compound	space group	system	method	result	lab value
Hf4MoGe3	I4/mcm	-	PBEsol	C33 285.7 GPa; C44 45.95 GPa; Poisson's ratio from the Hill-averaged bulk and shear moduli 0.300; vL (polycrystal) 4.624 km/s; transverse wave speed cT in a polycrystalline solid 2.470 km/s; Debye temperature from elastic constants 316.3 K	-
Co2PtNiSi2	P-4m2	-	PBEsol	C33 350.8 GPa; C44 64.27 GPa; Poisson's ratio from the Hill-averaged bulk and shear moduli 0.333; vL (polycrystal) 5.800 km/s; transverse wave speed cT in a polycrystalline solid 2.900 km/s; Debye temperature from elastic constants 414.9 K	-
ScPd5As	P4/mmm	-	HSE06	C33 236.5 GPa; C44 65.68 GPa; Poisson's ratio from the Hill-averaged bulk and shear moduli 0.334; vL (polycrystal) 4.941 km/s; transverse wave speed cT in a polycrystalline solid 2.467 km/s; Debye temperature from elastic constants 327.4 K	-
Ta2Mo3	I4/mmm	-	PBEsol	C33 435.4 GPa; C44 85.59 GPa; Poisson's ratio from the Hill-averaged bulk and shear moduli 0.317; vL (polycrystal) 5.430 km/s; transverse wave speed cT in a polycrystalline solid 2.810 km/s; Debye temperature from elastic constants 370.8 K	-
Ta5Co	P4/mmm	-	PBEsol	C33 285.7 GPa; C44 58.70 GPa; Poisson's ratio from the Hill-averaged bulk and shear moduli 0.391; vL (polycrystal) 4.197 km/s; transverse wave speed cT in a polycrystalline solid 1.775 km/s; Debye temperature from elastic constants 235.3 K	-
SrAgTeF	P4/nmm	-	PBEsol	C33 59.97 GPa; C44 27.42 GPa; Poisson's ratio from the Hill-averaged bulk and shear moduli 0.310; vL (polycrystal) 3.607 km/s; transverse wave speed cT in a polycrystalline solid 1.893 km/s; Debye temperature from elastic constants 225.4 K	-
SrCu	P63/mmc	-	r²SCAN	C33 38.61 GPa; C44 6.84 GPa; Poisson's ratio from the Hill-averaged bulk and shear moduli 0.296; vL (polycrystal) 3.222 km/s; transverse wave speed cT in a polycrystalline solid 1.734 km/s; Debye temperature from elastic constants 183.2 K	-
Ta3Al	P4/mmm	-	N12	C33 328.1 GPa; C44 56.93 GPa; Poisson's ratio from the Hill-averaged bulk and shear moduli 0.342; vL (polycrystal) 4.513 km/s; transverse wave speed cT in a polycrystalline solid 2.212 km/s; Debye temperature from elastic constants 287.6 K	-
Ni2CuGa	P4/mmm	-	HSE06	C33 214.1 GPa; C44 117.0 GPa; Poisson's ratio from the Hill-averaged bulk and shear moduli 0.317; vL (polycrystal) 5.449 km/s; transverse wave speed cT in a polycrystalline solid 2.820 km/s; Debye temperature from elastic constants 416.8 K	-
MnMoP2	P63/mmc	-	r²SCAN	C33 292.0 GPa; C44 168.4 GPa; max. atomic spin moment ms 2.572 μ_B; Poisson's ratio from the Hill-averaged bulk and shear moduli 0.203; vL (polycrystal) 6.834 km/s; transverse wave speed cT in a polycrystalline solid 4.173 km/s	-
MgZrNi	P-62m	-	r²SCAN	C33 127.5 GPa; C44 53.44 GPa; Poisson's ratio from the Hill-averaged bulk and shear moduli 0.368; vL (polycrystal) 5.148 km/s; transverse wave speed cT in a polycrystalline solid 2.354 km/s; Debye temperature from elastic constants 305.9 K	-
MgIn2P2	P63/mmc	-	r²SCAN	C33 134.3 GPa; C44 26.69 GPa; Poisson's ratio from the Hill-averaged bulk and shear moduli 0.265; vL (polycrystal) 4.889 km/s; transverse wave speed cT in a polycrystalline solid 2.763 km/s; Debye temperature from elastic constants 322.8 K	-
Ba2CaSe2F2	P-4m2	-	PBEsol	C33 68.17 GPa; C44 19.20 GPa; Poisson's ratio from the Hill-averaged bulk and shear moduli 0.317; vL (polycrystal) 3.883 km/s; transverse wave speed cT in a polycrystalline solid 2.009 km/s; Debye temperature from elastic constants 225.9 K	-
LuNb2Al4	I4/mmm	-	HSE06	C33 252.6 GPa; C44 86.11 GPa; Poisson's ratio from the Hill-averaged bulk and shear moduli 0.214; vL (polycrystal) 6.279 km/s; transverse wave speed cT in a polycrystalline solid 3.785 km/s; Debye temperature from elastic constants 474.1 K	-
ilmenite-type CaSnO3	-	-	r²SCAN	C33 183.4 GPa; C44 61.23 GPa; Poisson's ratio from the Hill-averaged bulk and shear moduli 0.305; vL (polycrystal) 6.572 km/s; transverse wave speed cT in a polycrystalline solid 3.479 km/s; Debye temperature from elastic constants 486.6 K	CaSnO3 (orthorhombic, Pnma): longitudinal speed of sound 6.97 km/s (polycrystal), transverse speed of sound 4.02 km/s (polycrystal)
Sc6MoO12	R-3	-	PBEsol0	C33 345.2 GPa; C44 103.2 GPa; Poisson's ratio from the Hill-averaged bulk and shear moduli 0.307; vL (polycrystal) 8.240 km/s; transverse wave speed cT in a polycrystalline solid 4.346 km/s; Debye temperature from elastic constants 650.9 K	-
BeHg2ZnTe4	P-4m2	-	HSE06	C33 68.00 GPa; C44 28.52 GPa; Poisson's ratio from the Hill-averaged bulk and shear moduli 0.301; vL (polycrystal) 3.333 km/s; transverse wave speed cT in a polycrystalline solid 1.779 km/s; Debye temperature from elastic constants 190.1 K	-
Mn2PbAl	P4/mmm	-	PBEsol	C33 86.75 GPa; C44 -1.92 GPa	-
ZnGd3O	R-3m	-	PBEsol	C33 134.1 GPa; C44 54.61 GPa; highest Γ-point phonon frequency of the simulation cell 418.1 cm⁻¹; max. atomic spin moment ms 6.934 μ_B; Poisson's ratio from the Hill-averaged bulk and shear moduli 0.256; vL (polycrystal) 4.055 km/s	-
Ti4PbSiN2	P-6m2	same cell size and shape as Ti4SnSiN2	r²SCAN	C33 294.4 GPa; C44 107.0 GPa; Poisson's ratio from the Hill-averaged bulk and shear moduli 0.288; vL (polycrystal) 6.433 km/s; transverse wave speed cT in a polycrystalline solid 3.509 km/s; Debye temperature from elastic constants 491.9 K	-
SrAu2GaAl	I-4m2	-	PBEsol	C33 107.5 GPa; C44 34.01 GPa; Poisson's ratio from the Hill-averaged bulk and shear moduli 0.362; vL (polycrystal) 3.517 km/s; transverse wave speed cT in a polycrystalline solid 1.638 km/s; Debye temperature from elastic constants 198.8 K	-
K3MnCl5	I4/mcm	-	HISS	C33 23.62 GPa; C44 9.57 GPa; max. atomic spin moment ms 4.497 μ_B; Poisson's ratio from the Hill-averaged bulk and shear moduli 0.272; vL (polycrystal) 3.286 km/s; transverse wave speed cT in a polycrystalline solid 1.840 km/s	-
La2PdPtGa4Al8	I4/mmm	-	HSE06	C33 164.2 GPa; C44 58.50 GPa; Poisson's ratio from the Hill-averaged bulk and shear moduli 0.269; vL (polycrystal) 5.341 km/s; transverse wave speed cT in a polycrystalline solid 3.002 km/s; Debye temperature from elastic constants 373.3 K	-
Mg4LaAl3	P4/mmm	-	r²SCAN	C33 89.09 GPa; C44 35.68 GPa; Poisson's ratio from the Hill-averaged bulk and shear moduli 0.235; vL (polycrystal) 5.814 km/s; transverse wave speed cT in a polycrystalline solid 3.422 km/s; Debye temperature from elastic constants 390.9 K	-